Calculated properties

Compound; Case; Theory; Remark; Segregation energy from its most stable site in bulk Mo (negative if bound) [eV]
interstitial O at the asymmetric 48.9° grain boundary (1 -4 0)/(-10 -2 7) (Σ51) in bcc Mo; site ranked 3 of 121 from the most stable by a learned potential, 0.81 solute atoms per nm²; PBEsol; "not checked against measurements; the solute changed the boundary's structure"; -2.73